Simulation summary

[r²SCAN] wurtzite gallium nitride, As_N-Be_Ga, charge -1, atom: As with 1 Be at 2.12 Å and 3 Ga at 2.26 Å, part of the defect: ground-state q_Bader(As) = -1.10 e
[r²SCAN on r²SCAN+rVV10 geometries] bare GaAs(110), surface As atom (bonded to 3 Ga, and to C of the adsorbate; 0.5 Å below the adsorbate-free surface's top heavy atom) beside intact adsorbed hexafluorobutadiene, coverage 0.74 per nm²: Bader atomic charge q(As) in the electronic ground state = -0.23 e, Bader charge of As with the core hole (hole charge included) = -0.33 e